Calculated properties

| Crystal | Space group | Method | Remark | Maximum zone-center phonon frequency (no LO-TO splitting) [1/cm] |
|---|---|---|---|---|
| AuSnAs | C2 | MACE-MPA-0 (machine-learned potential) | without LO-TO splitting | 204 |
| Mg2Ag2In | P4/mbm | PET-OMat-S (machine-learned potential) | without LO-TO splitting | 241 |
| Fe3CoNi6 | P21/m | MEAM (force field) | without LO-TO splitting | 290 |
| CaZrO3 | R3c | PBEsol | without LO-TO splitting | 761 |
| SrAg2GaGe | I4mm | PBEsol | without LO-TO splitting | 212 |
| Ir2InGa | P4/mmm | PBEsol | without LO-TO splitting | 229 |
| MgPd7Sb2As2 | C2/m | PBEsol | doubtful: it relaxed to a cell whose proportions differ from the given one's by over 8%; without LO-TO splitting | 271 |
| ZrTaAg | P4/nmm | EAM (force field) | without LO-TO splitting | 175 |
| CoPt2Ge4 | C2/m | SevenNet-l3i5 (machine-learned potential) | without LO-TO splitting | 257 |
| Sr2GdO4 | Pbam | PBEsol | without LO-TO splitting | 485 |
| Ta2WMo6 | C2/m | PBEsol | without LO-TO splitting | 261 |
| Ba5Ga | P4/mmm | PET-MAD-S 1.6 (machine-learned potential) | without LO-TO splitting | 106 |
| Ag2PbBr4 | C2/m | PBEsol | without LO-TO splitting | 163 |
| ordered Cd0.6Hg0.4S0.4Te0.6 | R3m | Stillinger-Weber (force field) | without LO-TO splitting | 342 |
| Ni2Ge3O8 | C2/m | PBEsol | without LO-TO splitting | 717 |
| Mg8PdAu2 | Immm | PBEsol | without LO-TO splitting | 305 |